{"compound": "wurtzite AlN", "space_group": "P63mc", "system": "Ca on Al's site next to a vacancy of N, net spin 0 μB at charge 0 and 1 μB at charge -1", "method": "HISS", "remark": "such values missed their lab check", "lattice relaxation energy in charge state 0, starting from the relaxed structure of charge state -1 [eV]": 0.87, "S_HR in charge state 0, from the geometry of charge state -1": 16, "ħΩ (charge 0, 0/-1 configuration coordinate) [meV]": 47, "lattice relaxation energy in charge state -1, starting from the relaxed structure of charge state 0 [eV]": 0.87, "S_HR in charge state -1, from the geometry of charge state 0": 15, "ħΩ (charge -1, 0/-1 configuration coordinate) [meV]": 49}
{"compound": "clean Si(001)-(2×1) under −3.0% biaxial strain", "system": "reaction In (second layer) + Si (top layer) → In (top layer) + Si (second layer) (direct exchange between the top two layers; the two bonded atoms swap places directly, with no adatom or vacancy to help), periodic surface cell, 2.22 nm²", "method": "HSE06-D3(BJ)//r2SCAN+rVV10", "remark": "not checked against measurements; its electronic state is in doubt; the surface rearranged as it relaxed", "forward barrier from an intermediate state [eV]": 0.75, "reverse reaction barrier [eV]": 1.58}
{"compound": "Rh2Si", "space_group": "Pnma, #62", "system": "C-vacancy pair (C_i–V_Rh), Rh vacancy (4c, nearest neighbour Si at 2.39 Å)", "method": "LAK + defect scattering theory", "remark": "not checked against measurements", "Tr(Δρ_0)/(3c) (c → 0) [μΩ cm per at.%]": 67.7}
{"compound": "MoS2", "space_group": "P63/mmc", "system": "2H polytype, in shear on (10-10) along [-12-10], other stresses relaxed", "method": "optB88-vdW", "remark": "past the first instability in r2SCAN+rVV10", "true (Cauchy) shear stress when sheared by 17.5% [GPa]": 9.82, "true (Cauchy) shear stress when sheared by 19.2% [GPa]": 10.0, "true (Cauchy) shear stress when sheared by 21% [GPa]": 10.1, "true (Cauchy) shear stress when sheared by 24.5% [GPa]": 9.85}
{"compound": "fluorinated m-HfO2(-111) slab with 18.3 F atoms per nm² of surface", "system": "W atom (bonded to 6 F) of intact adsorbed WF6, coverage = 0.76/nm2", "method": "HSE06 ΔSCF on r2SCAN+rVV10 geometries", "remark": "not checked against measurements; the surface is metastable, as it has a lower form; a bond of the surface opens; less sure, as electrons probably drifted into a level that the hole pulls down; less sure for a transition metal in a compound", "W 4f7/2 chemical shift referenced to the tungsten atom bonded to 6 F in the free WF6 molecule [eV]": -0.08}
{"compound": "baddeleyite (zirconium oxide)", "system": "Sb on the Zr site, net magnetization 0 μB (q = +1), 1 μB (q = 0)", "method": "DFT-r2SCAN", "remark": "one charge is never the lowest (negative U); from an extrapolated curve; such barriers missed their lab check, and real ones can be far lower", "classical activation energy for electron capture at charge +1, from the CC diagram [eV]": 0.01}
{"compound": "A-lanthanum(III) oxide", "system": "F-Ge pair (F_O–Ge_La), charge +1, spin 1/2, on the O site with 6 La at a mean 2.73 Å, about Cs symmetry, nucleus: La with 7 O at 2.34 to 2.69 Å, 3.47 Å from the atom with the most spin, mean of 2 alike", "method": "DD-PBE0 on HSE06 geometries", "remark": "this charge is never the stable one; the isotropic part lacks core polarization", "¹³⁹La isotropic hyperfine coupling constant [MHz]": 16.2, "lanthanum-139 axial hyperfine parameter b (with A∥ = a + 2b) [MHz]": 0.74}
{"compound": "HfZrO4", "space_group": "Pc", "system": "Al on Hf's site next to N on O's site, polar orthorhombic phase, Hf and Zr in alternate (001) planes, charge +1, spin 1/2, on the O site with 2 Hf and 1 Zr at a mean 2.11 Å, about C1 symmetry, nucleus: Zr with 7 O at 2.04 to 2.30 Å, 3.08 Å from the atom with the most spin", "method": "r2SCAN on HSE06 geometries", "e²qQ/h (⁹¹Zr) [MHz]": -40.6, "atomic spin population (Voronoi partitioning) [electrons]": 0.010}
{"compound": "GaAs (gallium(III) arsenide)", "system": "P on the Ga site, in the q = +2 charge state", "method": "HSE06 (partly with r2SCAN force constants) + T-matrix", "remark": "not checked against measurements; the defect's scattering is probably a little low; a charged defect's resonance can depend on the cell's size", "lowest-lying phonon scattering resonance frequency, phase-shift derived, sharp or broad [THz]": 3.6}
{"compound": "β-Si3N4(0001) with NH2 and NH coverages of 6.0 and 6.0 nm⁻²", "system": "band of the rock of NH2 bonded to Si (2 modes per cell) at the reacting site after the step N-H* + SiPh(OMe)3 → N-SiPh(OMe)2* + MeOH, supercell cross-section 1.5 nm²", "method": "r2SCAN+rVV10", "remark": "such values missed their lab check in r2SCAN+rVV10; the product may have lower forms", "lowest harmonic frequency in the band [cm^-1]": 912, "harmonic wavenumber of the highest mode in the band [cm^-1]": 930, "harmonic vibrational frequency for an electric field normal to the surface [cm^-1]": 930, "ν̃_harm for in-plane polarised light [cm^-1]": 916}
{"compound": "clean InP(110) slab", "system": "reaction Sb(CH3)3(g) → Sb(CH3)2* + CH3* (dissociative adsorption; Sb(CH3)2 goes to the P atom and CH3 to the In atom) at two top atoms that face each other across a trough (bare In and bare P), slab area 1.47 nm² per cell", "method": "HSE06-D3(BJ)//r2SCAN+rVV10", "remark": "not checked against measurements", "initial-state adsorption energy ΔE_ads (negative if energetically favourable) [eV]": -1.36, "reaction energy relative to the separated reactants [eV]": -0.92}
{"compound": "Ni (nickel)", "space_group": "Fm-3m, #225", "system": "free-standing wire, 0.59 nm across and running along [100],, 9-atom repeat unit, axial transport at 300 K, atomic-sphere projection", "method": "DFT-PBEsol", "remark": "very sensitive to the Fermi level", "relative contribution of under-coordinated atoms to the ballistic conductance [%]": 89.0}